First-principles data

Calculations on CdRb₂K₂P₂ in R3m, #160 with PET-OMat-S (machine-learned potential) yield a vt (polycrystal) of 1.609 km s⁻¹ and a Debye characteristic temperature from elastic data of 157.5 K.
With B3LYP, we obtain for a copper-for-zinc substitution (Cu_Zn) (site 1 of 2) in Zn₂CdSe₃ in P3m1, #156 (1 in 8) (remark: doubtful) a total magnetization of the cell of 0.008 μ_B and a largest local magnetic moment (spin contribution) of 0.004 μ_B.
With r2SCAN, we obtain for Sn₄S₆SeTe in R3m, #160 a lattice constant a of 7.658 Å and a lattice constant c of 18.03 Å.
With WC, we obtain for Sn₂Zn₂Cu₄CSe₇ in Cm, #8 (middle pair) (remark: doubtful: it includes the strain energy of another functional's geometry) a pair interaction energy E_int (negative values indicate attraction) of 0.128 eV.
Calculations on a Mo₁₀Ta(110) slab in C2/m, #12 (12.4 Å film) with r2SCAN+SOC yield a near-Fermi-level density of states (DOS, window half-width ≈ 0.2 eV) of 0.694 states/eV per atom.
Calculations on a neutral vanadium antisite on the nickel site in GaNiV in I4mm, #107 (27-atom cell) with PBEsol yield a near-Fermi-level density of states (DOS, window half-width ≈ 0.4 eV) of 0.845 states/eV per atom, a DOS spin polarization near EF of -2.18 %, a total magnetization of the cell of 1.164 μ_B and a largest local magnetic moment (spin contribution) of 0.596 μ_B.
Calculations on a neutral niobium vacancy defect (Vac_Nb) (9-fold site) in Nb₃Te₂ in I4/mmm, #139 (25-atom cell, Te-rich) with vdW-DF-cx (remark: doubtful: it includes the strain energy of another functional's geometry) yield an E_f of 1.73 eV.
Calculations on an In₅N₂P₃(010) slab in Cm, #8 (3.9 Å film) with SevenNet-l3i5 (machine-learned potential) yield an E_surf of 0.47 J m⁻².
With r2SCAN, we obtain for a neutral selenium vacancy defect (Vac_Se) (site 8 of 8) in a sheet of ZrHf₄Se₈Te₂ (30-atom cell) a calculated widest DOS gap near the Fermi level EF of 0.278 eV and a calculated ε(lowest unoccupied) − ε(highest occupied) of 0.000 eV.
Calculations on SrNi2ZnF8 in Cmmm with r2SCAN+rVV10 (remark: doubtful) yield an effective mass of electrons of 6.60 m0.
With r2SCAN+D3(BJ), we obtain for a zinc-for-indium substitution (Zn_In) (11-fold site) in In₃Cu₂ in P-3m1, #164 (1 in 18) a near-Fermi-level density of states (DOS, window half-width ≈ 0.4 eV) of 0.320 states/eV per atom.
With MS0, we obtain for MgTiOs2 in Cmmm a near-Fermi-level density of states (DOS, window half-width ≈ 0.4 eV) of 0.907 states/eV per atom.